PBE+D3(BJ) gives Sn2S2SeTe in P3m1, No. 156 (biaxially strained by -2% in the ordered crystal's own (0001) plane) a unit-cell parameter a of 3.715 Å and a c-axis lattice parameter of 12.37 Å.

DFT (PBE) predicts that the (001) face of ZnSnO3 (zinc metastannate) in C2/m, No. 12 (15.3 Å thick) has an IP of 7.70 eV.

PET-OMat-S (machine-learned potential) predicts that the (100) face of SnSiO4 in P-421m, No. 113 (6.7 Å thick) has a γ_surf of 0.78 J m-2.

DFT (PBE) predicts that a neutral La interstitial in La5Bi3 in P63/mcm (32-atom cell) has a D(E) averaged from about 0.4 eV below to about 0.4 eV above E_F of 1.055 states/eV per atom.

DFT (PBEsol) gives the Mg(Al) defect in gallium aluminum nitride (Ga2AlN3) in I-4m2, No. 119 (substitution level 1/5) (remark: doubtful) a total magnetic moment per cell of 0.105 Bohr magnetons and a largest local magnetic moment (spin contribution) of 0.010 Bohr magnetons.

DFT (PBEsol) predicts that the H(i)^0 defect in TaSiC2 in P3m1, No. 156 (36-site supercell) has a max. displacement of host atoms of 0.210 Å.

DFT (PBEsol) gives a neutral B vacancy in ThB6 in Pm-3m (28-atom cell, B-rich) (remark: doubtful) a ΔE_f of 1.90 eV.

DFT (PBEsol) gives the P(Si) defect (site 3 of 9) in GeSi9C2 in Pm, No. 6 (substitution level 1/18) a substitution energy of 0.85 eV.

PBE+D3(BJ) gives the V(S)^0 defect (site 6 of 8) in titanium molybdenum platinum sulfide (TiMo2PtS8) in P3m1, No. 156 (36-site supercell) a mean outward displacement of first-shell atoms from the defect site of 0.021 Å and a max. displacement of host atoms of 0.091 Å.

DFT (PBE) gives the (100) face of magnesium zinc oxide (MgZnO2) in Ama2, No. 40 (11.5 Å thick) an E_vac − E_CBM of 3.75 eV.

HSE06@PBE gives the (001) face of ordoñezite (zinc antimonate) (18.7 Å thick) an IP of 8.55 eV.

PBE+D3+SOC predicts that a two-dimensional crystal of SnGeS4 has an IP of 6.46 eV.

DFT (PBE) predicts that the (11-20) face of AuAg6 intermetallic in R-3, No. 148 (7.6 Å thick) has a work function of 4.11 eV.

hybrid DFT (HSE06) gives a neutral Zr vacancy in HfZrO4 in P-421m (24-atom cell) a theoretical largest gap near E_F of 2.474 eV, a theoretical gap between the highest occupied and lowest unoccupied levels of 0.404 eV, a total magnetic moment per cell of 4 Bohr magnetons and a largest local magnetic moment (spin contribution) of 1.072 Bohr magnetons.

DFT (PBE) predicts that Zr2SiGeO8 in I-4, No. 82 has a ZrGeO4–ZrSiO4 mixing energy (I41/a endmembers as reference) of 5.366 meV per atom.

PET-MAD-S 1.6+D3(BJ) (machine-learned potential) predicts that aluminum gallium nitride (Al3GaN4) in P63mc, No. 186 has a GaN–AlN mixing energy (P63mc endmembers as reference) of -0.241 meV per atom.

DFT (PBE) gives the (10-10) face of Ti2AlC MAX phase in P63/mmc, No. 194 (5.3 Å thick) a D(E) averaged from about 0.2 eV below to about 0.2 eV above E_F of 0.840 states/eV per atom.

DFT (PBEsol) gives a two-dimensional crystal of Pt3TeSSe4 (remark: doubtful) an IP of 5.67 eV.

DFT (r2SCAN) gives the (0001) face of hexagonal diamond tin (H-terminated 7.6 Å slab) an IP of 4.72 eV.

PET-MAD-S 1.6 (machine-learned potential) gives the V(Bi)^0 defect (next to 4 Ga) in InGa2Bi3 intermetallic in P3m1, No. 156 (24 atoms per supercell, pure elements as reference) a ΔE_f of 2.44 eV.

DFT (PBEsol) gives Al substituting for Zn (site 1 of 3) in Ag3Zn3Sn2 in Pm (under -0.5% of biaxial strain in the (010) plane (on the ordered crystal's own axes), 16.7% Al) a unit-cell parameter a of 5.566 Å, a length of lattice vector b of 4.355 Å, a c-axis lattice parameter of 6.093 Å, a mean dopant-site bond length (CN = 10) of 2.849 Å and a change in average atomic volume of 0.913 %.

DFT-LDA predicts that MnBi2Se2Te2 in R-3m, No. 166 has a B_0 of 48 GPa.

DFT (PBEsol) gives molybdenum niobium nitride (MoNbN2) in P-6m2, No. 187 (remark: doubtful) a D(E) averaged from about 0.4 eV below to about 0.4 eV above E_F of 0.456 states/eV per atom.

DFT-LDA predicts that a sheet of SnSSe in Cm (1 layer) (remark: doubtful) has an effective mass of electrons of 0.33 m_e.